r2SCAN meta-GGA gives MgMnCu4In2 (P4/mmm) an absorption cross section per particle volume (C_abs/V) for a small sphere immersed in water, 400 to 700 nm of 15 μm²/μm³ and an absorption cross section per particle volume (C_abs/V) for a small sphere immersed in water, 700 to 1350 nm of 6.0 μm²/μm³. r2SCAN meta-GGA gives CoPd (Pmma) an absorption cross section per particle volume (C_abs/V) for a small sphere immersed in water, 400 to 700 nm of 14 μm²/μm³ and an absorption cross section per particle volume (C_abs/V) for a small sphere immersed in water, 700 to 1350 nm of 3.9 μm²/μm³.